## Mg3SSe2 [Immm], (010) surface, 10.7 Å film
PBEsol results
surface energy per unit area: 0.42 J/m^2

## IrP₂(010) slab [P2₁/c], slab thickness = 11.6 Å
HISS results
remark: doubtful: it includes the strain energy of another functional's geometry
surface energy per unit area: 2.10 J/m^2

## Al₂Ru₃Ti(110) slab [P4/mmm], slab thickness = 8.5 Å
r²SCAN results
surface energy per unit area: 2.53 J/m^2

## AgMgPdY(110) slab [F-43m], slab thickness = 21.6 Å
rVV10 results
remark: doubtful: it includes the strain energy of another functional's geometry
surface energy per unit area: 1.09 J/m^2

## Ca2ScPd3 [P4/mmm], (110) surface, 9.5 Å film
PET-OMAD-S (machine-learned potential) results
surface energy per unit area: 0.81 J/m^2

## AlO₄W(010) slab [Cmmm], slab thickness = 10.0 Å
r2SCAN+rVV10 results
surface energy per unit area: 1.25 J/m^2

## Hg₃Te₅Zn₂(100) slab [I-4m2], slab thickness = 4.5 Å
HSE06 results
surface energy per unit area: 0.13 J/m^2

## Au₂CuSn₃(100) slab [C2/m], slab thickness = 13.0 Å
PBEsol results
surface energy per unit area: 0.93 J/m^2

## S₃Ta₂(110) slab [P2₁/m], slab thickness = 5.7 Å
r²SCAN results
surface energy per unit area: 0.43 J/m^2

## As₂Ca(010) slab [Pnma], slab thickness = 7.6 Å
r²SCAN results
surface energy per unit area: 0.49 J/m^2

## L21 Co₂CrGe(110) slab, slab thickness = 6.0 Å
PBEsol results
surface energy per unit area: 2.17 J/m^2

## Si₆VW₂(001) slab [C222], slab thickness = 19.3 Å
r2SCAN+SOC results
remark: doubtful: it includes the strain energy of another functional's geometry
surface energy per unit area: 2.19 J/m^2

## AlAu₅(10-10) slab [P-62m], slab thickness = 8.6 Å
PBEsol results
surface energy per unit area: 1.15 J/m^2

## CdSiPAs [Cc], (010) surface, 8.1 Å film
r2SCAN+D3(BJ) results
remark: doubtful: it includes the strain energy of another functional's geometry
surface energy per unit area: 0.86 J/m^2

## Rh2Cu5 [C2/c], (001) surface, 10.0 Å film
r²SCAN results
surface energy per unit area: 2.17 J/m^2

## Au₂In(101) slab [I4/mcm], slab thickness = 13.6 Å
HSE12s results
remark: doubtful: it includes the strain energy of another functional's geometry
surface energy per unit area: 0.72 J/m^2

## C₂Hf₃NbSi₂(11-20) slab [P3m1], slab thickness = 8.0 Å
PET-OMat-S (machine-learned potential) results
surface energy per unit area: 1.99 J/m^2

## Ga4AlP3As2 [R3m], (11-20) surface, 5.9 Å film
TM results
remark: doubtful: it includes the strain energy of another functional's geometry
surface energy per unit area: 0.88 J/m^2

## BaCd₂(110) slab [Imma], slab thickness = 8.8 Å
HSE12 results
remark: doubtful: it includes the strain energy of another functional's geometry
surface energy per unit area: 0.59 J/m^2

## HgS₄Zn₃(11-20) slab [P3m1], slab thickness = 3.9 Å
PBEsol results
surface energy per unit area: 0.31 J/m^2

## Se₈SiTa₄(001) slab [F-43m], slab thickness = 10.3 Å
PBEsol results
surface energy per unit area: 0.40 J/m^2

## CoGa₂Ti(001) slab [Cmcm], slab thickness = 12.3 Å
MACE-MPA-0 (machine-learned potential) results
surface energy per unit area: 1.71 J/m^2

## InGa2AlP4 [P3m1], (11-20) surface, 9.8 Å film
HISS results
remark: doubtful: it includes the strain energy of another functional's geometry
surface energy per unit area: 0.78 J/m^2

## CuOSeY(100) slab [P4/nmm], slab thickness = 7.7 Å
r2SCAN+D3(BJ)-ATM results
surface energy per unit area: 1.12 J/m^2

## BiO₄Ru(001) slab [P2₁/c], slab thickness = 11.0 Å
LDA results
remark: doubtful: it includes the strain energy of another functional's geometry
surface energy per unit area: 0.95 J/m^2

## Ca₂Cu₂Sn(100) slab [C2/c], slab thickness = 14.1 Å
HISS results
remark: doubtful: it includes the strain energy of another functional's geometry
surface energy per unit area: 0.86 J/m^2

## KNa₂O₄V(100) slab [I-42m], slab thickness = 14.3 Å
r²SCAN results
surface energy per unit area: 0.57 J/m^2

## AsHfPd(10-10) slab [P-62m], slab thickness = 17.2 Å
r²SCAN results
surface energy per unit area: 1.57 J/m^2

## AuPt₃(110) slab [P4/mmm], slab thickness = 3.9 Å
r²SCAN results
surface energy per unit area: 1.87 J/m^2

## YCuSi [P63/mmc], (11-20) surface, 10.2 Å film
r²SCAN results
surface energy per unit area: 1.73 J/m^2

## Y5CuIn4 [P4/mmm], (110) surface, 7.4 Å film
PBEsol results
surface energy per unit area: 1.04 J/m^2

## Pt3Ni4 [R-3m], (11-20) surface, 5.3 Å film
r²SCAN results
surface energy per unit area: 2.12 J/m^2